Crystal	Symmetry	Case	Theory	Remark	Result
vapor-phase Au(CO) splitting into one gold atom and CO	-	-	B2GP-PLYP-D3(BJ)//ωB97X-D3(BJ)	not checked against measurements	bond cleavage energy at 0 K 0.63 eV
gas-phase reaction TeMe(OSiMe3) → TeMe + OSiMe3	-	-	a collision-limit estimate on ωB97M-V//PBE0-D3(BJ)	not checked against measurements; spin-orbit coupling is treated only roughly	upper-limit estimate of log10(k∞ / s⁻¹) at T = 200 °C -10.9; upper-limit estimate of log10(k∞ / s⁻¹) at T = 300 °C -5.7; upper-limit estimate of log10(k∞ / s⁻¹) at T = 400 °C -2.1
monoclinic hafnium(IV) oxide	P21/c, #14	titanium at an interstitial site, charge +4, atom: Hf with 7 O at 1.96 to 2.38 Å and 1 Ti at 2.62 Å, 2.6 Å from the defect	r2SCAN ΔSCF	such values missed their lab check, which had only other elements; the frozen core may make Hf's shifts 10 to 20% too large	Hf 4f core-level shift (CLS) referenced to the ideal bulk crystal 0.97 eV; initial-state contribution to the Hf 4f core-level shift relative to the perfect crystal 1.01 eV; core-hole screening component of the hafnium 4f XPS chemical shift vs. the defect-free crystal -0.04 eV
reaction Al(CH3CH(CH2)CH3)I2* → AlI2* + CH3CH(CH2)CH3* on Al-terminated θ-CuAl2(001)	-	-	rev-vdW-DF2	this method missed its lab check	ETS − EIS, with the adsorbed reactant as initial state 0.83 eV; apparent activation barrier, referenced to the gas-phase reactant -1.27 eV
out-of-plane pair of neighboring O_Se substitutions in unsupported monolayer 2H-WSe2	-	-	rev-vdW-DF2	not checked against measurements	formation enthalpy of the neutral defect with respect to O2(g) and Se(s) -3.86 eV
perovskite LaLuO3	-	(001) film at +2% biaxial strain, space group P21/m, pseudocubic axes a ≤ b, single domain at 0 K and fixed strain	r2SCAN+rVV10 with PBEsol's Born charges and ε∞	not checked against measurements	orientationally averaged static dielectric constant 32.7; through-thickness static relative permittivity 25.7; total (electronic + ionic) dielectric constant along a 34.1; static permittivity εb 38.4; c-axis static dielectric constant 25.6
gas-phase reaction [Mo(OH)5]2 → 2 Mo(OH)5	-	-	a collision-limit estimate on ωB97M-V//PBE0-D3(BJ)	not checked against measurements; a ground state's spin is unsure; at the collision or kT/h limit	upper-limit estimate of log10(k∞ / s⁻¹) at T = 300 °C 13.1
B segregated to the coincidence interface between Mo(110) and Si-terminated 3C-SiC(111)	-	1 solute per 0.84 nm², 6:5 surface unit cell match, twist angle 19.5°, SiC strain 2.3% and 0.2%	RPBE	not checked against measurements; an idealized interface, with no sites tried inside the SiC	min E_seg vs. interstitial solute in bulk Mo (E_seg < 0: segregation favored) -1.89 eV
an extra Sn atom in fluorosilicate glass (SiOF) with 7% F	-	charge +1, mean over cells' lowest sites	r2SCAN meta-GGA	the glass is a bond-switching model	electrons lost by Sn according to Bader charge analysis 0.89 e; total spin moment M_tot 1 μ_B
ditantalum silicide	I4/mcm, #140	chlorine on the silicon site	r2SCAN meta-GGA	-	relaxation volume in a 192-site supercell -0.3 Å3; nearest defect atom–Ta distance 2.62 Å; QTAIM charge of the Cl defect atom -1.21 e
the aqueous oxidation of the Si-Si bond of SiHF-Si on an edge of a ten-atom cage cut from silicon and capped with H, as on a (100) face (a cluster model of silicon) by HO2⁻	-	3 further explicit waters, etchant at 1 mol/L, multistep oxidation	ωB97M-V/SMD//B3LYP-D4	this method missed its lab check	Eel(reactant complex) − Eel(separated reactants) -24.3 kJ mol⁻¹; electronic energy of the adduct intermediate relative to the separated reactants -101.9 kJ mol⁻¹; electronic energy of the second transition state relative to the separated reactants (Si-O forms, Si-Si breaks, O-O breaks and H transfer) -72.3 kJ/mol; relative electronic energy of the product complex (separated reactants set to zero) -605.7 kJ mol⁻¹
the gas-phase reaction HfI4 + Si(NH2)(OSiH3)3 → Hf(NH2)I3 + SiI(OSiH3)3	-	second reactant: a molecular model of an amino group on oxide; surface modeled: silicon oxynitride	PBE0-D3(BJ)//ωB97X-D3(BJ)	not checked against measurements; the saddle lies below the separated products; another of the model's groups binds in the highest saddle, which may lie too low	H(TS) − H(separated reactants) at 298 K on the singlet (S = 0) surface 13.7 kJ mol⁻¹
MgF2(110)	-	ligand transfer F* + SiHCl(CH3)2 → Cl* + SiHF(CH3)2, which hands Cl to a top Mg atom (originally bonded to 5 F), 1.58 nm² cell	HSE06-D3(BJ)//r2SCAN+rVV10	not checked against measurements	adsorption energy before reaction (negative if bound) -1.07 eV; ΔE_rxn (separated reactants → adsorbed products, before desorption) -0.65 eV
all-amorphous SiO2-on-InGaZnO4 stack	-	In atom (bonded to 5 O at 2.03 to 2.27 Å; 4.1 Å into the amorphous InGaZnO4 from the interface) in a stack	HSE06 hybrid DFT	one small model of the interface	q_IAO(In) in the ground state 1.24 e
the aqueous cleavage of the B-O bond of B(OH)2-OPO(OH)2 (a cluster model of borophosphosilicate glass) by water (helped by H3PO4)	-	3 further explicit waters, etchant at 1 mol/L, associative path	ωB97M-V/SMD//B3LYP-D4	this method missed its lab check	G(reactant complex) − G(separated reactants) at 25 °C 0.1 kJ mol⁻¹; Gibbs free energy of the first transition state (B-O bond formation) relative to the separated reactants at 25 °C 20.3 kJ mol⁻¹; ΔG(INT1, adduct) at 25 °C relative to separated reactants -9.8 kJ mol⁻¹; ΔG(IM2) relative to isolated reactants (adduct, T = 25 °C) 2.1 kJ mol⁻¹; TS3 free energy vs. free reactants (B-O bond rupture, 25 °C) 21.8 kJ mol⁻¹; Gibbs free energy of the product complex relative to the separated reactants at 25 °C -21.1 kJ mol⁻¹
a single Co adatom on Co(0001) with Cu in a quarter of its top layer	-	-	r2SCAN+rVV10	not checked against measurements; the added element's arrangement is assumed	adatom migration barrier for hopping in the most favourable direction 0.471 eV